crystal, system, theory, remark, one third of the trace of the optical dielectric tensor
P42/nmc-phase HfO2 whose cation sites are 12.5% Sc and whose anion sites are 6.25% F, "zero stress, one Hf28Sc4O60F4 special quasirandom structure (SQS)", HSE, "not checked against measurements; the tetragonal cell is distorted, and is tetragonal only on average", 4.27
"P21/c ZrO2 co-doped with 6.25% La and 6.25% Al on the cation sublattice, charge-compensated by vacancies on 3.12% of O sites", "zero stress, one Zr28La2Al2O62 special quasirandom structure (SQS)", DFT-LDA, not checked against measurements, 5.16
polar orthorhombic (Pca21) ZrO2 with S on 6.25% of the anion sites, "Zr32O60S4 supercell, cell shape and volume relaxed to zero stress", r²SCAN, not checked against measurements, 5.51
tetragonal (P42/nmc) ZrO2 with Gd on 6.25% of the cation sites and compensating vacancies on 1.56% of the O sites, "clamped to the polar phase's (111) plane at 0% biaxial strain, in its own lowest orientation, one quasi-random Zr30Gd2O63 cell", r²SCAN, not checked against measurements, 5.01
"tetragonal (P42/nmc) HfO2 with Y on 12.5% of the cation sites, Ce on 6.25% of the cation sites and compensating vacancies on 3.12% of the O sites", "stress-free, one quasi-random Hf26Y4Ce2O62 cell", DFT-LDA, "not checked against measurements; the tetragonal cell is distorted, and is tetragonal only on average", 5.25
"P21/c ZrO2 co-doped with 3.12% Gd and 3.12% Sc on the cation sublattice, charge-compensated by vacancies on 1.56% of O sites", "zero stress, one Zr30GdScO63 special quasirandom structure (SQS)", DFT-LDA, not checked against measurements, 5.23
"P42/nmc Hf0.5Zr0.5O2 containing 12.5 cation% Y, 6.25 cation% Ge and compensating vacancies on 3.12% of O sites", "zero stress, one Hf13Zr13Y4Ge2O62 special quasirandom structure (SQS)", GGA-PBEsol, not checked against measurements, 5.16
"monoclinic (P21/c) ZrO2 with La on 12.5% of the cation sites and compensating vacancies on 3.12% of the O sites, with the dopants filling adjacent cation planes in turn, normal to the polar phase's a axis", "stress-free, Zr28La4O62 cell", r2SCAN+rVV10, not checked against measurements, 4.80
Ce-substituted ZrO2 with the tetragonal P42/nmc structure and an Ce cation fraction of 6.25%, "epitaxial constraint: polar phase (111), biaxial strain +2%, orientation of lowest energy for this phase, 1 SQS, Zr30Ce2O64", GGA-PBEsol, "not checked against measurements; the tetragonal cell is distorted, and is tetragonal only on average", 5.65
tetragonal (P42/nmc) HfO2 co-doped with 6.25 at.% Al and 6.25 at.% P (cation basis), "zero stress, one Hf28Al2P2O64 special quasirandom structure (SQS)", r2SCAN+rVV10, "not checked against measurements; the tetragonal cell is distorted, and is tetragonal only on average", 4.52
tetragonal (P42/nmc) HfO2 with Er on 6.25% of the cation sites and compensating vacancies on 1.56% of the O sites, "clamped to the polar phase's (111) plane at 0% biaxial strain, in its own lowest orientation, one quasi-random Hf30Er2O63 cell", r2SCAN+rVV10, "not checked against measurements; the tetragonal cell is distorted, and is tetragonal only on average", 4.70
"Hf0.75Zr0.25O2 (T phase, P42/nmc symmetry)", "zero stress, one Hf24Zr8O64 special quasirandom structure (SQS)", DFT-LDA, not checked against measurements, 5.32
Er-doped tetragonal (P42/nmc) Hf0.5Zr0.5O2 with Er on 18.8% of cation sites and compensating vacancies on 4.69% of O sites, "zero stress, one Hf13Zr13Er6O61 special quasirandom structure (SQS)", r²SCAN, "not checked against measurements; the tetragonal cell is distorted, and is tetragonal only on average; nearer to cubic than to tetragonal", 4.72
"La,F-codoped polar orthorhombic ZrO2 (Pca2₁) with La on 12.5% of cation sites and F on 6.25% of anion sites", "zero stress, one Zr28La4O60F4 special quasirandom structure (SQS)", HSE, not checked against measurements, 4.47
tetragonal (P42/nmc) ZrO2 co-doped with 9.38 at.% Y and 9.38 at.% V (cation basis), "zero stress, one Zr26Y3V3O64 special quasirandom structure (SQS)", DFT-LDA, not checked against measurements, 5.67
"P21/c ZrO2 co-doped with 3.12% Al and 3.12% Gd on the cation sublattice, charge-compensated by vacancies on 1.56% of O sites", "zero stress, one Zr30AlGdO63 special quasirandom structure (SQS)", r2SCAN+rVV10, not checked against measurements, 4.81
"ZrO2:Tm (Pca2₁, 18.8% cation-site substitution, 4.69% of O sites vacant for charge balance)", "zero stress, one Zr26Tm6O61 special quasirandom structure (SQS)", DFT-LDA, not checked against measurements; the polar phase is strongly distorted, 5.24
polar orthorhombic (Pca21) ZrO2 with In on 3.12% of the cation sites and Nb on 3.12% of the cation sites, "zero stress, one Zr30InNbO64 special quasirandom structure (SQS)", GGA-PBEsol, not checked against measurements, 5.56
P42/nmc-phase Hf0.5Zr0.5O2 whose cation sites are 6.25% Gd and whose anion sites are 3.12% F, "zero stress, one Hf15Zr15Gd2O62F2 special quasirandom structure (SQS)", GGA-PBEsol, not checked against measurements, 5.25
polar orthorhombic (Pca21) Hf0.5Zr0.5O2 with Mn on 9.38% of the cation sites and compensating vacancies on 4.69% of the O sites, "stress-free, one quasi-random Zr15Hf14Mn3O61 cell", DFT-LDA, "not checked against measurements; the gap is narrow, which makes responses unsure", 5.46
tetragonal (P42/nmc) Hf0.5Zr0.5O2 with Lu on 6.25% of the cation sites and compensating vacancies on 1.56% of the O sites, "stress-free, one quasi-random Hf15Zr15Lu2O63 cell", HSE, not checked against measurements, 4.55
P21/c monoclinic phase of ZrO2 with Mn dopants at 3.12% of cation sites and charge-neutralizing O vacancies at 1.56% of sites, "zero stress, one Zr31MnO63 special quasirandom structure (SQS)", r2SCAN+rVV10, not checked against measurements, 4.86
"Zr:HfO2, tetragonal P42/nmc, 75% cation-site substitution, dopants ordered into adjacent cation planes in turn perpendicular to the polar-phase c axis", "Zr24Hf8O64 supercell, cell shape and volume relaxed to zero stress", DFT-LDA, not checked against measurements, 5.50
"P42/nmc Hf0.5Zr0.5O2 containing 12.5 cation% Y, 6.25 cation% Ce and compensating vacancies on 3.12% of O sites", "zero stress, one Hf13Zr13Y4Ce2O62 special quasirandom structure (SQS)", r2SCAN+rVV10, "not checked against measurements; the tetragonal cell is distorted, and is tetragonal only on average; nearer to cubic than to tetragonal", 4.93